Calculated properties

Task: estimate the HSE06 on r²SCAN+rVV10 geometries result for a free-standing (001) slab of polar orthorhombic (Pca21) Hf0.5Zr0.5O2 with 4 cation layers (polar axis c, Hf and Zr in alternate planes, with 2 H2O taken up on each face and 1 × (H⁺ taken off on the positive face and H⁺ added on the negative face) per 26 Å² cell) (remark: not checked against measurements; sensitive to the arrangement of H; the k-mesh can miss a band edge).
Answer: ionisation energy (polarization's positive face) 6.76 eV, ionisation energy (polarization's negative face) 6.27 eV, electron affinity (polarization's positive face) 1.17 eV, electron affinity (polarization's negative face) 0.68 eV and computed band gap (counting any surface states) 5.59 eV

Task: estimate the one-shot HSE06 on r²SCAN+rVV10 orbitals and geometries result for an isolated slab with 2 metal-atom layers built from bulk P21/c ZrO2 in the (001) orientation (bare) (remark: this method missed its lab check; it may have no barrier to the lower form; only metastable; the k-mesh can miss a band edge).
Answer: ionisation energy (from the bulk band edge, mean of both faces) 7.96 eV

Q: What does r²SCAN+rVV10 give for a free-standing (111) slab of polar orthorhombic (Pca21) HfO2 with 2 cation layers (polar axis c, with 4 × (O replaced by 2 F) on each face per 45 Å² cell, faces named by its polarization as cut) (remark: not checked against measurements; the film left that phase as it relaxed, and what it became depends on the search; the phase may yet survive in DFT; the k-mesh can miss a band edge)?
A: The ionisation energy (polarization's positive face) is 8.62 eV, the ionisation energy (polarization's negative face) is 8.88 eV, the electron affinity (polarization's positive face) is 3.51 eV, the electron affinity (polarization's negative face) is 3.77 eV and the computed band gap (counting any surface states) is 5.11 eV.